- RhNiCuSn [F-43m, cubic]: PBEsol (remark: without LO-TO splitting) highest phonon wavenumber at q = 0 (without LO–TO splitting) 219 cm⁻¹
- ordered Cd0.875Hg0.125S [P3m1, trigonal]: PBEsol (remark: without LO-TO splitting) highest phonon wavenumber at q = 0 (without LO–TO splitting) 295 cm⁻¹
- ZrSnO4 [Cmmm], at 8 GPa: HISS (remark: without LO-TO splitting) highest phonon wavenumber at q = 0 (without LO–TO splitting) 846 cm⁻¹
- Ca2LaTaO6 [R-3]: r²SCAN (remark: without LO-TO splitting) highest phonon wavenumber at q = 0 (without LO–TO splitting) 764 cm⁻¹